{"compound": "BaPdIn6", "space_group": "P4/mmm, No. 123", "method": "DFT-r2SCAN", "maximum ρλ over the transport axes [×10⁻¹⁶ Ω m²]": 39.8}
{"compound": "Ti2Pd2Cu3", "space_group": "C2/m, No. 12", "method": "DFT-r2SCAN", "second-order elastic constant C11 [GPa]": 255, "second-order elastic constant C12 [GPa]": 145, "second-order elastic constant C13 [GPa]": 117, "second-order elastic constant C22 [GPa]": 202, "second-order elastic constant C23 [GPa]": 169, "second-order elastic constant C33 [GPa]": 197}
{"compound": "double perovskite LiLa2IrO6", "method": "DFT-r2SCAN", "ratio of bulk to shear moduli (K/G)": 2.07, "vl [km s⁻¹]": 4.76, "transverse speed of sound [km s⁻¹]": 2.58, "mean sound speed [km s⁻¹]": 2.88, "θ_Debye [K]": 371, "minimum phonon thermal conductivity [W/(m·K)]": 1.0}
{"compound": "Ir2Cu3Zn4", "space_group": "C2/m", "method": "DFT-r2SCAN", "unscreened Drude plasma energy [eV]": 5.21, "smallest principal value of unscreened ħω_p [eV]": 3.60, "energy of the lowest-lying plasmon [eV]": 15.90, "−ε1/ε2 at 633 nm": 0.51, "solar absorptivity of the opaque material [%]": 35, "visible light transmittance of a 10 nm film [%]": 26}